crystal  case  functional  remark  density of atomic contacts across the interface between film-side Hf and electrode-side Ti [per nm²]  shortest contact distance between film Hf and electrode Ti atoms [angstrom]  mean separation of film Hf and electrode Ti atoms in contact across the interface [angstrom]
a shorted capacitor of polar (Pca21) Hf0.5Zr0.5O2 (001) between Ti-ended TiN(111) electrodes  8 cation planes thick, ordered alloy, rock-salt TiN strained to fit the film, abrupt single-domain model, polarization counted from cubic fluorite, with 1/2 F added for each outermost cation at its top interface, polarized toward the top interface, at the interface that the polarization points away from  r²SCAN+rVV10  not checked against measurements  12.6  2.93  3.40